First-principles data

## Ti6O (P-31m), uniaxial strain ε = +1% along [0001]
DFT (PBEsol) results
density of states N(E) averaged over approximately EF ± 0.2 eV: 0.766 states/eV per atom
energy relative to the unstrained structure: 1.151 meV per atom
uniaxial stress (tension positive): 2.281 GPa

## CrPt6Cu (Fm-3m)
PBEsol+SOC results
density of states N(E) averaged over approximately EF ± 0.2 eV: 1.094 states/eV per atom
max. atomic spin moment ms: 2.346 μB
largest single-atom μ_orb (magnitude): 0.080 μB

## S (P42/mnm)
r²SCAN+D3(BJ) results
density of states N(E) averaged over approximately EF ± 0.2 eV: 0.679 states/eV per atom
⟨vF⟩: 4.337 10⁵ m/s

## Fe7Co2 (P-3m1), biaxially strained by +1.5% in the (0001) plane
DFT (r2SCAN) results
density of states N(E) averaged over approximately EF ± 0.2 eV: 0.369 states/eV per atom
spin polarization P close to the Fermi level: -32.90 %
max. atomic spin moment ms: 2.843 μB

## AuHgGa2 (Cmcm)
DFT (r2SCAN) results
density of states N(E) averaged over approximately EF ± 0.2 eV: 0.333 states/eV per atom

## Ge2S3Te, sheet, -1.6% biaxial strain in its plane
DFT (r2SCAN) results
density of states N(E) averaged over approximately EF ± 0.2 eV: 0.222 states/eV per atom
avg. in-plane σ2D (tension > 0): -1.900 N/m

## V3Mo4 (I4/mmm)
DFT (r2SCAN) results
density of states N(E) averaged over approximately EF ± 0.2 eV: 0.594 states/eV per atom

## BeSnSi2As4 (I-4)
mTASK results
density of states N(E) averaged over approximately EF ± 0.2 eV: 0.445 states/eV per atom

## L12 ZrIr3 (Pm-3m)
DFT (PBEsol) results
density of states N(E) averaged over approximately EF ± 0.2 eV: 0.690 states/eV per atom
⟨vF⟩: 5.189 10⁵ m/s

## SrCu3Al2 (P6/mmm)
DFT (PBEsol) results
density of states N(E) averaged over approximately EF ± 0.2 eV: 0.526 states/eV per atom
GH: 31.43 GPa
polycrystalline Young's modulus (Hill): 83.69 GPa
elastic tensor component C11: 98.91 GPa
elastic tensor component C12: 64.89 GPa
elastic tensor component C13: 70.03 GPa

## CaMnPH (P63mc), at the lattice parameters of CaCdPH
AM05 results
density of states N(E) averaged over approximately EF ± 0.2 eV: 0.422 states/eV per atom
spin polarization P close to the Fermi level: -43.22 %
max. atomic spin moment ms: 3.218 μB

## VRh (P4/mmm), uniaxial strain ε = -1% along [100]
hybrid DFT (HSE06) results
density of states N(E) averaged over approximately EF ± 0.2 eV: 0.771 states/eV per atom
⟨vF⟩: 6.055 10⁵ m/s
energy relative to the unstrained structure: 1.629 meV per atom
uniaxial stress (tension positive): -4.179 GPa

## ClI (P21/c)
vdW-DF2 results
density of states N(E) averaged over approximately EF ± 0.2 eV: 0.550 states/eV per atom

## 1T-VSe2, at 1.5 GPa
AM05+SOC results
density of states N(E) averaged over approximately EF ± 0.2 eV: 0.628 states/eV per atom
max. atomic spin moment ms: 0.638 μB
largest single-atom μ_orb (magnitude): 0.006 μB

## Pd2Te3 (R-3)
DFT (PBEsol) results
density of states N(E) averaged over approximately EF ± 0.2 eV: 0.493 states/eV per atom

## TiFeSi2 (Fm-3m), at the lattice parameters of MnFeSi2
DFT (r2SCAN) results
density of states N(E) averaged over approximately EF ± 0.2 eV: 0.528 states/eV per atom
⟨vF⟩: 3.906 10⁵ m/s
spin polarization P close to the Fermi level: 55.04 %
max. atomic spin moment ms: 0.986 μB